DFT results

Task: estimate the DFT-r2SCAN result for a neutral iron interstitial in langasite Ba$_3$Fe$_3$Si$_2$TaO$_{14}$ (46-atom cell) (remark: not the ground state).
Answer: largest displacement magnitude among host-lattice atoms 0.758 Å

Q: What does r2SCAN+SOC give for silver-site copper in Ba$_4$MgAg$_2$ [#194] (1 in 12)?
A: The DOS within ~0.4 eV of E$_F$ is 0.913 states/eV per atom.

Q: What does HISS+SOC give for a (001) film of ScZnIn2 (about 7 Å thick ({0001} on the underlying hexagonal axes), with Hg for the outermost In)?
A: The WF is 4.05 eV.

Task: estimate the r2SCAN+D3(BJ) result for InAl$_2$Ga$_3$Te$_3$Se$_3$ [#8].
Answer: harmonic mean of the directional hole effective masses 0.559 m_e and enthalpy of mixing ΔH$_{mix}$ from the Cm end members InGa$_5$Te$_3$Se$_3$ and InAl$_5$Te$_3$Se$_3$ -21.59 meV per atom